First-principles data

1. amorphous indium-gallium oxide (1:2 In:Ga), O atom (bonded to 2 In and 1 Ga; 3.62 Å from the defect) at an O vacancy (charge 0; the missing O was bonded to 3 In and 1 Ga; nearest metals In at 1.7 Å, Ga at 2.1 Å, In at 2.3 Å, In at 2.4 Å and Ga at 3.0 Å): r2SCAN (remark: such values missed their lab check; a learned potential made the glass) nuclear quadrupole coupling constant C_Q of ¹⁷O 4.31 MHz, EFG asymmetry parameter η 0.33
2. amorphous indium-zinc oxide (2:1 In:Zn), In atom (bonded to 5 O and 1 H; to 6 O without the defect; 2.28 Å from the defect) at an O vacancy holding two H (charge 0; as two H on metals; the missing O was bonded to 4 In; nearest metals In at 1.7 Å, In at 2.4 Å, In at 2.4 Å, In at 2.8 Å and Zn at 3.7 Å): LAK on r2SCAN geometries (remark: such values missed their lab check, which had only other elements; a learned potential made the glass; includes a lasting rearrangement of the glass) nuclear quadrupole interaction constant C_Q(¹¹⁵In) 256 MHz
3. diffusion of the Al self-interstitial along the coincidence interface of Al3Sc(111) with Ru(0001), matched at 3:13 surface cells, rotated by 16.1°, Ru strained by 2.7% and 2.7%: r2SCAN (remark: this method missed its lab check; an idealized interface; may depend on the cell's width; metastable, as the host can rebuild around the defect) activation energy for migration along [10-1] 1.04 eV, activation energy for migration along [-12-1] 1.04 eV, migration barrier along the easiest direction, referenced to bulk 0.96 eV, migration barrier in the easiest direction minus the bulk's, plus the segregation energy -0.69 eV
4. amorphous In-Ga-Zn-O (In:Ga:Zn = 2:3:1), O atom (bonded to 1 In, 1 Ga and 1 Zn; 2.86 Å from the defect) at an O vacancy holding one H (charge +1; as H on metal; the missing O was bonded to 1 In, 1 Ga and 2 Zn; nearest metals Zn at 1.9 Å, Zn at 2.0 Å, Ga at 2.1 Å, In at 2.4 Å and In at 3.3 Å): r2SCAN (remark: not checked against measurements; a learned potential made the glass; without the cell's charged background, about 0.2 eV higher per unit of positive charge; with the core hole its sign may differ) O 1s binding energy shift in the initial-state approximation, relative to the O mean in the pristine film -0.03 eV, O 1s binding energy shift without final-state effects, relative to the same atom in the absence of the defect 0.01 eV
5. RhAl in Pm-3m, Nb on Rh's site: optB86b-vdW on r2SCAN geometries (remark: not checked against measurements) heat of solution of niobium (references: bulk Nb and bulk Rh) 2.82 eV
6. amorphous indium-gallium oxide (1:5 In:Ga), O atom (bonded to 1 In and 3 Ga at 1.85 to 2.29 Å), defect-free, quenched sample 8: HSE06 on r2SCAN geometries (remark: such values missed their lab check; a learned potential made the glass; the sign means little, as η is near 1) nuclear quadrupole coupling constant C_Q of ¹⁷O 3.25 MHz
7. SiO2 (amorphous) with 2.1 × 10¹⁴ OSiMe3/cm² and 2.1 × 10¹⁴ OH/cm², etch step (*O)3Si(OH) + HF(g) + NH3(g) → (*O)2SiF(OH) + *OH + NH3(g) (HF breaking the Si-O back bond, with NH3 as the proton's relay), at the Si that starts bonded to O at 1.60, O at 1.61, O at 1.62 and O at 1.65 Å, whose 1.61 Å bond breaks, 1.45 nm² cell: HSE06-D3(BJ)//r2SCAN+rVV10 with a CCSD(T) cluster correction (remark: r2SCAN+rVV10 missed its lab check on barriers; a lower path may exist; a proton is already shared or passed in the adsorbed state; one patch of a glass that a learned potential made; one site of one small amorphous model) E_act (adsorbed reactants → TS) 1.56 eV
8. a-C:H (36 at.% H, C96H54), reaction C=C + NH3 → C(NH2)-CH of one molecule with one C=C bond, at one 1.32 Å bond picked as typical, with the attacked C bonded to 3 C, and the double bond's other C to 3 C at angles of 116° and 126° to the bond: PBE0-D3(BJ) on r2SCAN+rVV10 geometries (remark: the glass is a bond-switching model) theoretical electronic gap of the cell at k = 0 before the gas molecule enters 3.52 eV, theoretical Γ-point band gap of the supercell in the pre-reaction complex 3.50 eV, theoretical Γ-point band gap of the cell at the transition state 3.13 eV, theoretical HOMO–LUMO gap of the product cell at Γ 3.40 eV
9. P21/c monoclinic phase of HfO2 with K dopants at 6.25% of cation sites and charge-neutralizing O vacancies at 4.69% of sites, stress-free, one quasi-random Hf30K2O61 cell: HSE06 (remark: not checked against measurements) shortest axis of the pseudocubic unit cell 5.128 Å, intermediate edge length of the pseudocubic cell 5.201 Å, longest pseudocubic lattice constant 5.324 Å
10. N vacancy near the interface of SiO2 on Si3N4 (model 2), 6.3 Å into the amorphous Si3N4 from interface 2, at a site bonded to 3 Si: HISS (remark: one site in one model; a metastable level in HSE06; the same calculation in HSE06 missed its lab check) defect level (+2/0) above EV of a-Si3N4 1.72 eV
11. bare 2×2 adatom–rest-atom reconstructed (111) face of Si, N atom (bonded to 2 C, and to Si of the surface) of intact adsorbed pyridine, coverage 0.65 per nm²: r2SCAN on r2SCAN+rVV10 geometries (remark: the real surface's full reconstruction is left out) net Bader charge of the nitrogen atom in the ground state -1.59 e, Bader charge on N in the core-hole state, including the charge of the hole -1.37 e, increase in the adsorbate's Bader electron population with the core hole (an overestimate of the charge transfer) 0.42
12. 2H-stacked MoS2 (P63/mmc) in which rhenium substitutes for 4.17% of the molybdenum atoms (impurity density 7.7×10²⁰ cm⁻³), bulk layered crystal, periodic array of neutral dopants, at the undoped r2SCAN+rVV10 lattice, no spin-orbit coupling: HSE06 on r2SCAN+rVV10 geometries (remark: not checked against measurements) average energy above the valence band maximum of the Re d level in the conduction band 1.77 eV, lower edge of the Re d level in the conduction band relative to the VBM 1.71 eV, upper edge of the Re d level in the conduction band relative to the VBM 1.83 eV, occupied fraction of the conduction-band rhenium d level 0.0 %, fraction of the conduction-band Re d level localized on Re 27 %